Computed values

[PBEsol (partly with r2SCAN force constants) + T-matrix] 3C-SiC, Mo on the Si site, charge +2 (remark: not checked against measurements; the defect's scattering is probably a little low; a charged defect's resonance can depend on the cell's size; from a small supercell, whose images affect the defect strongly): lowest phonon scattering resonance frequency (sharp or broad) from phase-shift analysis = 5.4 THz
[HSE06 (partly with r2SCAN force constants) + T-matrix] cubic diamond (C), substitutional Sb, charge +1 (remark: not checked against measurements; from a small supercell, whose images affect the defect strongly): lowest phonon scattering resonance frequency (sharp or broad) from phase-shift analysis = 6.7 THz
[PBEsol (partly with r2SCAN force constants) + T-matrix] B1 MgO, interstitial As atom, charge +3 (remark: not checked against measurements; the defect's scattering is probably a little low; a charged defect's resonance can depend on the cell's size): lowest phonon scattering resonance frequency (sharp or broad) from phase-shift analysis = 4.0 THz
[r2SCAN + T-matrix] AlSb (F-43m, cubic), Sb vacancy, charge +1 (remark: not checked against measurements; the defect's scattering is probably a little low; a charged defect's resonance can depend on the cell's size; a lower structure may have been missed; this charge state may not be the stable one): lowest phonon scattering resonance frequency (sharp or broad) from phase-shift analysis = 3.1 THz
[HSE06 (partly with r2SCAN force constants) + T-matrix] cubic In2O3, P on the O site, charge +3, P relaxed off the site, like an interstitial beside a vacancy (remark: not checked against measurements; the defect's scattering is probably a little low; a charged defect's resonance can depend on the cell's size): lowest phonon scattering resonance frequency (sharp or broad) from phase-shift analysis = 2.0 THz
[HSE06 (partly with r2SCAN force constants) + T-matrix] zinc-blende GaAs (F-43m), vacancy on As's site, charge +1 (remark: not checked against measurements; the defect's scattering is probably a little low; a charged defect's resonance can depend on the cell's size; a lower structure may have been missed; this charge state may not be the stable one): lowest phonon scattering resonance frequency (sharp or broad) from phase-shift analysis = 1.6 THz
[HSE06 (partly with r2SCAN force constants) + T-matrix] diamond-cubic Ge (Fd-3m), Bi on Ge's site, charge +1 (remark: not checked against measurements): lowest phonon scattering resonance frequency (sharp or broad) from phase-shift analysis = 1.7 THz
[HSE06 (partly with r2SCAN force constants) + T-matrix] alpha-Al2O3 (R-3c, rhombohedral), As on the O site, neutral, 1 unpaired electron (remark: not checked against measurements; leaves out scattering by the defect's spin or reorientation): lowest phonon scattering resonance frequency (sharp or broad) from phase-shift analysis = 3.3 THz
[PBEsol (partly with r2SCAN force constants) + T-matrix] diamond cubic Si, substitutional Ta, charge -1, 2 unpaired electrons (remark: not checked against measurements; leaves out scattering by the defect's spin or reorientation; from a small supercell, whose images affect the defect strongly): lowest phonon scattering resonance frequency (sharp or broad) from phase-shift analysis = 1.7 THz
[PBEsol (partly with r2SCAN force constants) + T-matrix] B3 AlP, Ta on the Al site, neutral, 2 unpaired electrons (remark: not checked against measurements; leaves out scattering by the defect's spin or reorientation): lowest phonon scattering resonance frequency (sharp or broad) from phase-shift analysis = 2.0 THz